Computed values

alpha-niobium dioxide, Br substituting for O (Br_O), 16f Wyckoff site, 3 Nb neighbours, mean distance 2.04 Å by r²SCAN with HSE06 band edges (remark: a lower state may be missing; a further charge may be stable; this method missed its lab check) -> maximum stable charge state, q_max 1 e, lower limit of the stable charge states 0.00 e
gas-phase reaction Nb(NtBu)(OtBu)3 → Nb(NtBu)(OH)(OtBu)2 + Me2C=CH2 by ωB97M-V//PBE0-D3(BJ) (remark: not checked against measurements) -> enthalpy of reaction at 298 K 78.2 kJ mol⁻¹, free energy change ΔG for the reaction at 298 K, 1 bar 18 kJ mol⁻¹, free energy change ΔG for the reaction at 500 K, 1 bar -26 kJ mol⁻¹, free energy change ΔG for the reaction at 700 K, 1 bar -70 kJ mol⁻¹
SiBr2Cl2(ads) → SiBr2Cl(ads) + Cl(ads) on hexagonal MoSi2(10-11) (Si termination) by optB88-vdW//rev-vdW-DF2 (remark: not checked against measurements; the surface itself rearranges) -> surface reaction energy ΔE, each adsorbate in its own cell -0.85 eV
Ag cluster with 3 atoms on θ-TaN(0001), the next N sites being fully occupied by NH, most stable structure located, not reacted with the substrate by r²SCAN+rVV10 (remark: this method missed its lab check; the program warned about an electronic state; the slab's magnetism may be an artefact; an idealized termination) -> per-atom dissociation energy of the supported cluster into isolated adatoms 1.06 eV, energy required to detach a single atom from the cluster onto the bare surface as an isolated adatom 1.51 eV, formation energy per atom relative to the bulk metal 1.58 eV, average binding energy per atom of the supported cluster, free-atom reference (positive = bound) 1.59 eV
an NbOI2-type monolayer of NbOCl2, at +1% biaxial strain, uniform polarization reversal at fixed lattice by r²SCAN+rVV10 (remark: not checked against measurements) -> switching barrier 45.26 meV per 8-atom cell
gas-phase reaction InMe2(CH2SiMe3) → InMe2 + CH2SiMe3 by CCSD(T)//PBE0-D3(BJ) (remark: not checked against measurements) -> bond dissociation energy at 298 K (as an enthalpy) 275.4 kJ mol⁻¹
Al/Nb co-doped tetragonal HfO2 (P42/nmc) with 6.25% Al and 6.25% Nb on the cation sites, coherent with the (001) plane of the polar phase at +2% biaxial strain, in its own most stable orientation, one SQS supercell (Hf28Al2Nb2O64) by r²SCAN+rVV10 (remark: the tetragonal cell is distorted, and is tetragonal only on average) -> volume per cation site 33.94 Å³, average in-plane normal stress, (σ_1 + σ_2)/2, tension positive 3.9 GPa
SiI4 on Ni/Si-terminated NiSi(111) by rev-vdW-DF2 (remark: this method missed its lab check; some starts fell apart, so it may be short-lived) -> adsorption energy, with more negative values meaning stronger binding -0.81 eV, formation energy referenced to gas-phase HI, SiH4 and H2 -3.47 eV
surface-bound H2O on aluminum-terminated RuAl(100) by detailed balance with unit sticking on rev-vdW-DF2 (remark: this method missed its lab check on binding energies) -> log10(k_des/s⁻¹) at 200 °C 9.6, log10(k_des/s⁻¹) at 300 °C 10.5, log10(k_des/s⁻¹) at 400 °C 11.2
rhombohedral lanthanum aluminate, Mg substituting for Al (Mg_Al), lowest-energy configuration for each charge state by HSE06 (remark: rough, as the host's stress is far from linear; not checked against measurements) -> pressure coefficient of ε(0/-1) − E_V -3 meV/GPa, pressure coefficient of the (0/-1) transition level relative to the conduction band, as depth below the CBM -6 meV/GPa
aqueous equilibrium [Ce(SO4)(H2O)7]⁺ + SO4²⁻ ⇌ [Ce(SO4)2(H2O)6]⁻ + H2O, ligand, in any protonation state: sulfate by PBE0-D3(BJ)/SMD//B3LYP-D4 with 12 explicit outer waters (remark: the same calculation in ωB97M-V/SMD missed its lab check; the method's mean absolute error on like measurements is 2.2 log units) -> decadic logarithm of the complexation constant at 25 °C 4.3
2H-WS2 (P63/mmc), Pb on W's site by r²SCAN+rVV10 (remark: the spin is unsure) -> number of unpaired spins in charge state -1 1, number of unpaired spins in charge state -2 0.0, μ_Pb in the PAW sphere at defect charge state q = -1 0.02 Bohr magnetons
α-quartz silica, H-vacancy pair (H_i–V_Si), charge 0, spin 1/2, about C1 symmetry, nucleus: Si with 4 O at 1.60 to 1.61 Å, 4.09 Å from the atom with the most spin by r²SCAN on HSE06 geometries (remark: the isotropic part lacks core polarization) -> ²⁹Si isotropic hyperfine coupling constant -0.45 MHz, anisotropic ²⁹Si hyperfine constant b (A∥ = a + 2b) -0.24 MHz
HCO* dissociation to CO* + H* on the TiN(100) surface exposing both N and Ti by RPBE//rev-vdW-DF2 -> E_a from the adsorbed reactant 0.34 eV
aluminum nitride (AlN), diffusion of Al-site Y via Al vacancies, path: the lowest for long-range travel within one plane, charge -3 by PBEsol (remark: a rival form or path lies close; not checked against measurements) -> volume of migration, defined as +∂E_m/∂p 0.0 Å³, dE_m/dε for in-plane biaxial strain, (001) plane (ε > 0 in tension) 199 meV/%, minimum strain derivative of the migration barrier over orientations, uniaxial stress along [100] (tensile strain positive) 8 meV/%, largest (most positive) strain coefficient of the migration energy among orientations, under uniaxial tension along [100] 170 meV/%
C-type scandium oxide, H substituting for O (H_O) by DD-RSH-CAM (remark: this method missed its lab check) -> maximum stable charge state, q_max 1 e, lower limit of the stable charge states -1 e
gaseous FeS⁻, sextet, anion of: iron monosulfide by PBE0-D3(BJ)//ωB97X-D3(BJ) (remark: the quartet is spin-contaminated, so the true gap may differ much; a ground state's spin is unsure) -> E_elec(S = 3/2) − E_elec(S = 5/2) 0.15 eV
rutile SnO2 (P42/mnm), Y on Sn's site, charge -1 by r2SCAN -> d(Y–O) for the 2 closest O atoms 2.18 Å, stretching force constant between yttrium and each of its 2 nearest oxygen atoms 6.7 eV/Å², 3rd to 6th shortest Y–O interatomic distance 2.22 Å, Y–O stretching force constant for the 3rd to 6th nearest O atoms 5.7 eV/Å²
reaction Pt(acac)2* → Pt(acac)* + acac* on Si-terminated PtSi(011) (axes b < a < c), acac: acetylacetonate by rev-vdW-DF2 (remark: DFT didn't follow the whole path) -> TS Pt···O distance (bond cleavage) 2.01 Å, TS imaginary mode frequency with a frozen slab (absolute value) 129 cm^-1, net Bader charge of the adsorbate at the transition state -0.39 e, zero-point energy correction to the forward activation energy -0.03 eV
gas-phase reaction IrCp(CO)(N2) → IrCp(N2) + CO by a collision-limit estimate on PBE0-D3(BJ) (remark: not checked against measurements) -> upper limit of log10 k∞ (k∞ in s⁻¹) at 200 °C -12.6, upper limit of log10 k∞ (k∞ in s⁻¹) at 300 °C -7.2, upper limit of log10 k∞ (k∞ in s⁻¹) at 400 °C -3.5
the C54 TiSi2(001) / 28.8 O atoms per nm² / C54 TiSi2(001) junction, listed from the bottom up, close-packed rows parallel, with a the shortest axis and c the longest by PBEsol + Landauer transport (remark: the same calculation in r2SCAN missed its lab check on sharp joins of pure metals; an idealized interface; tunneling, so only an order of magnitude; its magnetic state is unsure; a lower structure may exist) -> spin-up specific resistance 1460 fΩ m², spin-down resistance-area product 1460 fΩ m²
single Ir adatom at a B-type step on Ir(111) with Ta in every other edge site by r²SCAN+rVV10 (remark: this method missed its lab check on metal adatoms; the added element's arrangement is assumed) -> ΔE_ads at the bottom of the step, from the free atom (negative for exothermic adsorption) -6.873 eV
Ir_4 on α-Al2O3(0001) with 15.3 μ-OH per nm² (hydroxylated surface), most stable structure located, not reacted with the substrate by PBEsol (remark: the same calculation in r2SCAN+rVV10 missed its lab check) -> per-atom dissociation energy of the supported cluster into isolated adatoms 3.00 eV, energy required to detach a single atom from the cluster onto the bare surface as an isolated adatom 4.67 eV, formation energy per atom relative to the bulk metal 3.64 eV, average binding energy per atom of the supported cluster, free-atom reference (positive = bound) 4.74 eV, ΔE of fission into supported clusters of size 2 and 2 4.70 eV
electron-induced dipolar dissociation of gaseous IrOCl4 into Cl⁻ and IrOCl3⁺ by CCSD(T)//ωB97X-D3(BJ) (remark: not checked against measurements; some of this molecule's thresholds have a large triples correction) -> reaction threshold energy from thermochemistry at 0 K 7.81 eV